Compound	System	Method	Remark	Result
aqueous deprotonation step [TeO(C2H3O2)(OH)4]⁻ → [TeO2(C2H3O2)(OH)3]²⁻ + H⁺	ligand, in any protonation state: acetate	ωB97M-V/SMD//B3LYP-D4 with 12 explicit outer waters plus a DLPNO-CCSD(T) correction found without them	the same calculation in ωB97M-V/SMD missed its lab check; the method's mean absolute error on like measurements is 1.9 log units	pKa value at 25 °C 9.7
the aqueous equilibrium [Hg(NO3)(H2O)5]⁺ ⇌ [Hg(NO3)(OH)(H2O)2] + 2 H2O + H⁺	ligand, in any protonation state: nitrate	ωB97M-V/C-PCM//B3LYP-D4 with no outer waters and a literature proton hydration energy	the same calculation in ωB97M-V/SMD missed its lab check	pKa value at 25 °C -4.7
aqueous equilibrium [Bi(C2H8NO)(OH)(H2O)5]³⁺ ⇌ [Bi(C2H7NO)(OH)(H2O)3]²⁺ + 2 H2O + H⁺	ligand, in any protonation state: ethanolamine	PBE0-D3(BJ)/SMD//B3LYP-D4 with no outer waters and a literature proton hydration energy	the same calculation in ωB97M-V/SMD missed its lab check; the method's mean absolute error on like measurements is 4.1 log units	pKa value at 25 °C -2.1
the aqueous equilibrium [Ba(C3H3O4)(H2O)8]⁺ ⇌ [Ba(C3H2O4)(H2O)8] + H⁺	ligand, in any protonation state: malonate	r2SCAN-D4/SMD//B3LYP-D4 with no outer waters and a literature proton hydration energy	the same calculation in ωB97M-V/SMD missed its lab check; the method's mean absolute error on like measurements is 4.0 log units	pKa value at 25 °C 8.0
the aqueous equilibrium [Cr(SO4)(H2O)5]⁺ ⇌ [Cr(SO4)(OH)(H2O)4] + H⁺	ligand, in any protonation state: sulfate	ωB97M-V/C-PCM//B3LYP-D4 with no outer waters and a literature proton hydration energy	the same calculation in ωB97M-V/SMD missed its lab check	pKa value at 25 °C -5.1
the aqueous equilibrium [WO2(C2H3O2)(OH)(H2O)2] ⇌ [WO2(C2H3O2)(OH)2(H2O)]⁻ + H⁺	ligand, in any protonation state: acetate	LC-ωPBE-D3(BJ)/SMD//B3LYP-D4 with no outer waters and a literature proton hydration energy	the same calculation in ωB97M-V/SMD missed its lab check; the method's mean absolute error on like measurements is 4.1 log units	pKa value at 25 °C 1.7
loss of H⁺ and H2O from [Sn(C3H3O4)(H2O)3]⁺ to give [Sn(C3H2O4)(H2O)2] in water	ligand, in any protonation state: malonate	PBE0-D3(BJ)/SMD//B3LYP-D4 with no outer waters and a literature proton hydration energy	the same calculation in ωB97M-V/SMD missed its lab check; the method's mean absolute error on like measurements is 4.1 log units	pKa value at 25 °C -0.8
reaction [Y(C2H5O7P2)(H2O)6] ⇌ [Y(C2H4O7P2)(H2O)4]⁻ + 2 H2O + H⁺ in aqueous solution	ligand, in any protonation state: 1-hydroxyethane-1,1-diphosphonate	PBE0-D3(BJ)/SMD//B3LYP-D4 with 12 explicit outer waters	the same calculation in ωB97M-V/SMD missed its lab check; the method's mean absolute error on like measurements is 2.2 log units	pKa value at 25 °C 4.9
acid dissociation [Ti(C6H7O7)(OH)(H2O)3]²⁺ ⇌ [Ti(C6H6O7)(OH)(H2O)2]⁺ + H2O + H⁺ in water	ligand, in any protonation state: citrate	ωB97M-V/SMD//B3LYP-D4 with 12 explicit outer waters	this method missed its lab check; the method's mean absolute error on like measurements is 1.6 log units	pKa value at 25 °C -4.0; standard reaction free energy ΔG° at 25 °C -23.0 kJ mol⁻¹
loss of H⁺ and H2O from [Mn(C4H5O6)(H2O)4]⁺ to give [Mn(C4H4O6)(H2O)3] in water	ligand, in any protonation state: L-tartrate	ωB97M-V/C-PCM//B3LYP-D4 with no outer waters and a literature proton hydration energy	the same calculation in ωB97M-V/SMD missed its lab check	pKa value at 25 °C -1.5
reaction [Au(C2H3N3)(H2O)3]³⁺ ⇌ [Au(C2H3N3)(OH)(H2O)2]²⁺ + H⁺ in aqueous solution	ligand, in any protonation state: 1,2,4-triazole	r2SCAN-D4/SMD//B3LYP-D4 with 12 explicit outer waters	the same calculation in ωB97M-V/SMD missed its lab check; the method's mean absolute error on like measurements is 2.6 log units	pKa value at 25 °C -2.9
the aqueous equilibrium [As(C4H3O6)(OH)3]⁻ ⇌ [As(C4H2O6)(OH)3]²⁻ + H⁺	ligand, in any protonation state: L-tartrate	ωB97M-V/SMD//B3LYP-D4 with 12 explicit outer waters plus a DLPNO-CCSD(T) correction found without them	the same calculation in ωB97M-V/SMD missed its lab check; the method's mean absolute error on like measurements is 1.9 log units	pKa value at 25 °C 3.4